Computed values

When a N dopant on an O site paired with an As dopant on a Si site (N_O–As_Si) in α-quartz SiO2 (charge +1, spin 1/2, about C1 symmetry, nucleus: O with 1 Si at 1.67 Å and 1 As at 1.68 Å, 2.75 Å from the atom with the most spin) is calculated with DD-PBE0 on HSE06 geometries, the isotropic ¹⁷O hyperfine coupling a is -10.3 MHz, the axial ¹⁷O hyperfine coupling b (A∥ = a + 2b) is -4.30 MHz, the quadrupole coupling eQVzz/h of ¹⁷O is -9.00 MHz and the net spin on the atom (in its Voronoi cell) is 0.020 electrons. We ran DD-PBE0 on HSE06 geometries on interstitial W in monoclinic HfO2 in P21/c (charge +3, spin 1/2, about C1 symmetry, nucleus: O with 1 W at 2.08 Å and 3 Hf at 2.10 to 2.29 Å, 2.08 Å from the atom with the most spin) and found that its isotropic ¹⁷O hyperfine coupling a is -3.57 MHz, its axial ¹⁷O hyperfine coupling b (A∥ = a + 2b) is -4.65 MHz, its quadrupole coupling eQVzz/h of ¹⁷O is -3.38 MHz and its net spin on the atom (in its Voronoi cell) is 0.033 electrons. We ran HSE on N on O's site next to a vacancy of O in β-Ga2O3 in C2/m (charge +2, spin 1/2, on the O site with 4 Ga at a mean 2.01 Å and the O site with 3 Ga at a mean 1.87 Å, about C1 symmetry, nucleus: O with 3 Ga at 1.84 to 1.96 Å, 2.96 Å from the atom with the most spin) and found that its isotropic ¹⁷O hyperfine coupling a is -4.47 MHz, its axial ¹⁷O hyperfine coupling b (A∥ = a + 2b) is -4.23 MHz, its quadrupole coupling eQVzz/h of ¹⁷O is 6.14 MHz, its field-gradient asymmetry η is 0.03, its net spin on the atom (in its Voronoi cell) is 0.023 electrons and its net s spin on the atom (in its PAW sphere) is 0.001 electrons. We ran r2SCAN on HSE06 geometries on an Al vacancy paired with a N dopant on an O site (V_Al–N_O) in sapphire (Al2O3) (charge -1, spin 1/2, about C1 symmetry, nucleus: O with 4 Al at 1.87 to 1.97 Å, 2.78 Å from the atom with the most spin) (remark: in a test radical the isotropic part was over 25% off the all-electron value) and found that its isotropic ¹⁷O hyperfine coupling a is -8.87 MHz and its axial ¹⁷O hyperfine coupling b (A∥ = a + 2b) is -3.45 MHz. When Mg on In's site next to a vacancy of In in bixbyite In2O3 in Ia-3 (charge 0, spin 1, on the In site with 6 O at a mean 2.18 Å and the In site with 6 O at a mean 2.19 Å, about C1 symmetry, nucleus: O with 1 O at 1.21 Å, 1.21 Å from the atom with the most spin) is calculated with DD-PBE0 on HSE06 geometries, the isotropic ¹⁷O hyperfine coupling a is -38.9 MHz, the axial ¹⁷O hyperfine coupling b (A∥ = a + 2b) is 44.4 MHz, the quadrupole coupling eQVzz/h of ¹⁷O is -9.07 MHz and the net spin on the atom (in its Voronoi cell) is 0.946 electrons. We ran PBEsol on HSE06 geometries on the H interstitial paired with a N dopant on an O site (H_i–N_O) in anatase TiO2 (charge +1, spin 1/2, about Cs symmetry, nucleus: O with 3 Ti at 1.94 to 1.96 Å, 2.9 Å from the atom with the most spin, mean of 2 alike) (remark: this charge is never the stable one) and found that its isotropic ¹⁷O hyperfine coupling a is -4.54 MHz, its axial ¹⁷O hyperfine coupling b (A∥ = a + 2b) is -6.08 MHz, its quadrupole coupling eQVzz/h of ¹⁷O is -0.95 MHz and its net spin on the atom (in its Voronoi cell) is 0.038 electrons. When an oxygen divacancy (V_O–V_O) in zircon-type HfSiO4 (charge +1, spin 1/2, about C2v symmetry, nucleus: O with 1 Si at 1.65 Å and 2 Hf at 2.10 to 2.25 Å, 3.81 Å from the atom with the most spin, mean of 2 alike) is calculated with r2SCAN on HSE06 geometries (remark: in a test radical the isotropic part was over 25% off the all-electron value), the isotropic ¹⁷O hyperfine coupling a is -6.58 MHz and the axial ¹⁷O hyperfine coupling b (A∥ = a + 2b) is -1.61 MHz. We ran PBEsol on HSE06 geometries on a Fe dopant on a Ga site (Fe_Ga) in InGaZnO4 in No. 10 (Ga and Zn ordered in rows, charge +1, spin 2, about Cs symmetry, nucleus: O with 1 Fe at 1.81 Å and 3 In at 2.33 to 2.34 Å, 1.81 Å from the atom with the most spin) and found that its isotropic ¹⁷O hyperfine coupling a is -2.98 MHz, its axial ¹⁷O hyperfine coupling b (A∥ = a + 2b) is 4.20 MHz, its quadrupole coupling eQVzz/h of ¹⁷O is -4.15 MHz and its net spin on the atom (in its Voronoi cell) is 0.098 electrons.